the reaction ZrCp2Cl2(g) + 17/2 SiH2Cl2(g) → ZrSi2(s) + 13/2 SiCl2(g) + 5 C2H4(g) + 1/2 H2(g) + 6 HCl(g) | r2SCAN+rVV10//rev-vdW-DF2 (remark: this method missed its lab check, putting depositions too far uphill) | E$_{elec}$(products) − E$_{elec}$(reactants): 17.74 eV | thermodynamic driving force as ΔG of reaction at 200 °C, each gas at 1 bar: 11.47 eV | thermodynamic driving force as ΔG of reaction at 300 °C, each gas at 1 bar: 10.17 eV | thermodynamic driving force as ΔG of reaction at 400 °C, each gas at 1 bar: 8.88 eV
reaction HfCpCl3(g) → 1/4 HfC(s) + 7/2 C(s) + 3/4 HfCl4(g) + 5/4 CH4(g) | optB88-vdW//rev-vdW-DF2 (remark: this method missed its lab check, putting depositions too far uphill) | E$_{elec}$(products) − E$_{elec}$(reactants): -1.45 eV | thermodynamic driving force as ΔG of reaction at 200 °C, each gas at 1 bar: -2.01 eV | thermodynamic driving force as ΔG of reaction at 300 °C, each gas at 1 bar: -2.11 eV | thermodynamic driving force as ΔG of reaction at 400 °C, each gas at 1 bar: -2.20 eV
reaction 22 HfSi(s) + Hf(CH3)2Cp2(g) → 11 HfSi2(s) + 12 HfC(s) + 8 H2(g) | rev-vdW-DF2 (remark: this method missed its lab check, putting depositions too far uphill) | E$_{elec}$(products) − E$_{elec}$(reactants): -6.63 eV | thermodynamic driving force as ΔG of reaction at 200 °C, each gas at 1 bar: -12.32 eV | thermodynamic driving force as ΔG of reaction at 300 °C, each gas at 1 bar: -13.07 eV | thermodynamic driving force as ΔG of reaction at 400 °C, each gas at 1 bar: -13.88 eV
reaction 2 Co(iPr-amd)2(g) + 1/2 Si2Cl6(g) → Co2Si(s) + 7/2 CH3CH(CH3)NC(CH3)NC(CH3)CH3(g) + CH3CHCH2(g) + 1/2 CH3CN(g) + 3 HCl(g) + 1/2 NH3(g), iPr-amd: N,N'-diisopropylacetamidinate | r2SCAN+rVV10//rev-vdW-DF2 (remark: this method missed its lab check, putting depositions too far uphill) | E$_{elec}$(products) − E$_{elec}$(reactants): 4.47 eV | thermodynamic driving force as ΔG of reaction at 200 °C, each gas at 1 bar: -1.11 eV | thermodynamic driving force as ΔG of reaction at 300 °C, each gas at 1 bar: -2.13 eV | thermodynamic driving force as ΔG of reaction at 400 °C, each gas at 1 bar: -3.15 eV